We ran HSE06 ΔSCF on r2SCAN+rVV10 geometries on a surface Hf atom (bonded to 6 O, and to F of the adsorbate; 1.0 Å below the adsorbate-free surface's top heavy atom; Hf-O 2.00 to 2.36 Å, Hf-adsorbate F 1.97 Å) beside reacted NF3 (split into NO (with O from the slab, on O) and 3 × F (on Hf)) on HfO₂(001) (monoclinic, hydroxylated, bridging OH at 7.6 nm⁻²) (coverage = 0.95/nm2) (remark: its lab check passed, but had no case like this; other products may be lower; less sure for a transition metal in a compound) and found that its Hf 4f7/2 binding energy shift relative to the substrate peak is -0.12 eV.